Simulation summary

niobium(IV) telluride (NbTe2) [P63/mmc, hexagonal], two-dimensional (2D) nanosheet, number of layers: 1 / OFR2 (remark: doubtful: it includes the strain energy of another functional's geometry) / ΔEf -0.44 eV atom⁻¹
MoIr2 [Pnma, orthorhombic] / r2SCAN+SOC (remark: doubtful: it includes the strain energy of another functional's geometry) / ΔEf -0.35 eV atom⁻¹
ordered ScPt2Si0.5Ge0.5 [Amm2, orthorhombic] / MS1 / ΔEf -1.14 eV atom⁻¹
RbCdIrCl6 [P312, trigonal] / r2SCAN / ΔEf -1.30 eV atom⁻¹
TiNb5Ni6 [Immm, orthorhombic] / BEEF-vdW (remark: doubtful: it includes the strain energy of another functional's geometry) / ΔEf -0.18 eV atom⁻¹
MgPd2As [Cmcm, orthorhombic] / r2SCAN / ΔEf -0.55 eV atom⁻¹
YHSe2 [P21/m, monoclinic] / vdW-DF2 / ΔEf -1.29 eV atom⁻¹
TiPd2In [P63/mmc] / r2SCAN+SOC (remark: doubtful: it includes the strain energy of another functional's geometry) / ΔEf -0.56 eV atom⁻¹
Cs2Rb3CuSb2 [R3m, rhombohedral] / SevenNet-0 (machine-learned potential) / ΔEf -0.33 eV atom⁻¹
Ga2Al3BSb4As2 [Cm, monoclinic] / MACE-MPA-0 (machine-learned potential) / ΔEf -0.07 eV atom⁻¹
Ti4AlCN2 [P63/mmc, hexagonal] / HSE06 / ΔEf -1.38 eV atom⁻¹
Ca3Pd2 [P4/mbm, tetragonal] / vdW-DF-C09 (remark: doubtful: it includes the strain energy of another functional's geometry) / ΔEf -0.60 eV atom⁻¹
Ba3ScAlO6 [Cmcm] / r2SCAN / ΔEf -3.23 eV atom⁻¹
Ag2CdGeSe2Te2 [Fmm2, orthorhombic] / LDA (remark: doubtful: it includes the strain energy of another functional's geometry) / ΔEf -0.14 eV atom⁻¹
MgSc3In2 [P-3m1, trigonal] / LDA (remark: doubtful: it includes the strain energy of another functional's geometry) / ΔEf -0.41 eV atom⁻¹
YLu3Sc4In2N10 [C2, monoclinic] / HSE06 / ΔEf -1.54 eV atom⁻¹
As2PS6 [P-31m, trigonal] / r2SCAN+rVV10 / ΔEf -0.09 eV atom⁻¹
ordered Ba0.25Sr0.75O2 [Immm, orthorhombic] / HSE06 / ΔEf -1.89 eV atom⁻¹
ordered SrPbSi0.5Ge0.5 [Pmn21, orthorhombic] / PBEsol / ΔEf -0.32 eV atom⁻¹
K4ZnAs2 [R-3m] / PBEsol / ΔEf -0.42 eV atom⁻¹
Rh4NiIn5 [P4/mmm, tetragonal] / PBEsol / ΔEf -0.37 eV atom⁻¹
Be2ZnSe3 [Cc, monoclinic] / r2SCAN / ΔEf -0.90 eV atom⁻¹
GaAlSe3 [Cmc21, orthorhombic] / TM (remark: doubtful: it includes the strain energy of another functional's geometry) / ΔEf -0.72 eV atom⁻¹
Nb2MoVS8 [P-6m2] / HSE06+D3(BJ) / ΔEf -1.17 eV atom⁻¹
CdInSbS [R3m, rhombohedral] / TM (remark: doubtful: it includes the strain energy of another functional's geometry) / ΔEf -0.25 eV atom⁻¹
ordered Hf0.5Ti0.5VO4 [Cmmm, orthorhombic] / r2SCAN / ΔEf -3.03 eV atom⁻¹
Ag3AuHg4S4 [P-1, triclinic] / r2SCAN / ΔEf -0.16 eV atom⁻¹
WMoS2Se2 [C2/m], sheet, 1 layer / r2SCAN (remark: doubtful: it includes the strain energy of another functional's geometry) / ΔEf -0.78 eV atom⁻¹
NaAg2AsO4 [I-42m, tetragonal] / MACE-MPA-0 (machine-learned potential) / ΔEf -1.11 eV atom⁻¹
Ca3PClBr2 [P4/mmm, tetragonal] / r2SCAN-L / ΔEf -2.09 eV atom⁻¹
Ru4Rh3 [P63/m] / r2SCAN / ΔEf 0.00 eV atom⁻¹
Ga7N2P5 [I-4m2, tetragonal] / vdW-DF3-opt2 / ΔEf -0.30 eV atom⁻¹